Simulation summary

Q: What does r2SCAN give for the (001) Y$_2$PtSi surface (No. 11) (14.6 Å slab)?
A: The density of states N(E) averaged over approximately E$_F$ ± 0.2 eV is 0.323 states/eV per atom.

Q: What does r2SCAN give for La$_2$Cu$_4$As$_2$P (No. 20)?
A: The ΔH$_f$ is -0.69 eV/atom.

Q: What does PBEsol give for the (100) ScGeO surface (No. 129) (3.7 Å slab)?
A: The specific surface energy is 0.96 J/m2.

Q: What does rev-vdW-DF2 give for CaZrP$_2$ (No. 166)?
A: The density of states N(E) averaged over approximately E$_F$ ± 0.4 eV is 0.168 states/eV per atom.

Q: What does AM05 give for the (110) SrLa$_2$ surface (No. 139) (13.2 Å slab) (remark: doubtful)?
A: The density of states N(E) averaged over approximately E$_F$ ± 0.2 eV is 1.494 states/eV per atom.

Q: What does r²SCAN+SOC give for a neutral Zn vacancy in Hf2CuZn6 (P-3m1) (27-atom cell, from the pure elements) (remark: doubtful: it includes the strain energy of another functional's geometry)?
A: The formation enthalpy is 1.05 eV.

Task: estimate the PBEsol result for a neutral Ga-on-Si antisite in Sc5Ga2Si (Fmmm) (32-atom cell, from the pure elements) (remark: doubtful: it relaxed to a cell whose proportions differ from the given one's by over 8%).
Answer: formation enthalpy 0.46 eV

Q: What does r2SCAN give for RhCoCuAl$_3$ (No. 5)?
A: The a-axis length is 4.149 angstrom, the cell parameter along the b axis is 12.48 angstrom and the lattice constant c is 2.901 angstrom.